First-principles data

| Compound | Case | Theory | Remark | ε(+1/0) − E_VBM (monolayer WS2) [eV] |
|---|---|---|---|---|
| near-interfacial H_i defect in the a-HfO2/single-layer WS2 heterostructure | interface 1, depth 4.3 Å into a-HfO2, CN(Hf) = 1 and CN(O) = 1 for charge +1, CN(Hf) = 2 for charge -1 | HISS | one site in one model; one charge is only metastable; the same calculation in HSE06 missed its lab check | 4.62 |